DFT results

Q: What does DFT-r2SCAN give for an O atom (bonded to 1 In and 2 Ga; 2.92 Å from the defect) at an O vacancy holding one H (charge +1; as H on metal; the missing O was bonded to 2 In and 2 Ga; nearest metals Ga at 1.8 Å, In at 2.1 Å, Ga at 2.3 Å, In at 2.5 Å and In at 3.6 Å) in a-InGaZnO4 obtained at a quenching rate of 270 K ps⁻¹ (remark: not checked against measurements; a learned potential made the glass; without the cell's charged background, about 0.2 eV higher per unit of positive charge; with the core hole its sign may differ)?
A: The O 1s BE shift (initial state only) vs. mean O BE of the defect-free film is 0.48 eV and the change in the atom's initial-state O 1s binding energy on introducing the defect is 0.10 eV.